Computed values

TaMn2 in P63/mmc, +1.6% biaxial strain in the (0001) plane by LDA -> D(E) averaged from about 0.4 eV below to about 0.4 eV above EF 1.476 states/eV per atom